{"formula": "BaInP", "sg": "P4/nmm, No. 129", "case": "V_Ba⁰, 24-atom host supercell, chemical potentials taken from the elemental phases", "xc": "HSE06", "remark": "doubtful: it includes the strain energy of another functional's geometry", "formation energy [eV]": 5.40}
{"formula": "PbCd₅S₃Se₃", "sg": "Cm, No. 8", "case": "Seᵢ⁰, 36-atom host supercell, chemical potentials taken from the elemental phases", "xc": "r2SCAN+rVV10", "formation energy [eV]": 0.74}
{"formula": "YRhZn", "sg": "P31m, No. 157", "case": "Rh_Y⁰, 27-atom host supercell, chemical potentials taken from the elemental phases", "xc": "r²SCAN", "formation energy [eV]": 2.47}
{"formula": "Ti₅V₃C₄", "sg": "Cm, No. 8", "case": "Vac_C⁰ (site 4 of 4), 36-atom host supercell, chemical potentials taken from the elemental phases", "xc": "HSE06", "remark": "doubtful: it includes the strain energy of another functional's geometry", "formation energy [eV]": 2.87}
{"formula": "ordered Sc₀.₁₂₅In₀.₃₇₅Al₀.₅N", "sg": "C2, No. 5", "case": "V_In⁰ (site 1 of 2), 32-atom host supercell, chemical potentials taken from the elemental phases", "xc": "PBEsol", "remark": "doubtful: the cell, or its vacuum, may be too small for this result", "formation energy [eV]": 5.26}
{"formula": "Ti₅TaIr₂", "sg": "P4̄m2, No. 115", "case": "Ti_Ta⁰, 32-atom host supercell, chemical potentials taken from the elemental phases", "xc": "PBEsol", "formation energy [eV]": -0.06}
{"formula": "Ni₃CuO", "sg": "Pm3̄m, No. 221", "case": "V_O⁰, 40-atom host supercell, chemical potentials taken from the elemental phases", "xc": "r²SCAN", "remark": "doubtful", "formation energy [eV]": 1.37}
{"formula": "MgCu4Sn-type MgPrNi₄", "case": "V_Mg⁰, 24-atom host supercell, chemical potentials taken from the elemental phases", "xc": "r²SCAN", "remark": "doubtful: it includes the strain energy of another functional's geometry", "formation energy [eV]": 0.24}
{"formula": "La₂Ni₄P₃", "sg": "I4̄m2, No. 119", "case": "Laᵢ⁰, 36-atom host supercell, chemical potentials taken from the elemental phases", "xc": "PBEsol", "formation energy [eV]": 1.73}
{"formula": "NbReS₂Te₂", "sg": "Imm2, No. 44", "case": "Te_S⁰ (next to 1 Nb and 2 Re), 36-atom host supercell, chemical potentials taken from the elemental phases", "xc": "r2SCAN+SOC", "remark": "doubtful: it includes the strain energy of another functional's geometry", "formation energy [eV]": 1.23}
{"formula": "Zn2SeTe", "sg": "P3m1", "case": "neutral Zn vacancy (site 4 of 8), 48-atom cell, from the pure elements", "xc": "r2SCAN+D3(BJ)-ATM", "remark": "doubtful: it includes the strain energy of another functional's geometry", "formation energy [eV]": 3.53}
{"formula": "SrPdSn₃", "sg": "I4mm, No. 107", "case": "Sn_Pd⁰, 25-atom host supercell, chemical potentials taken from the elemental phases", "xc": "PBEsol", "formation energy [eV]": 2.46}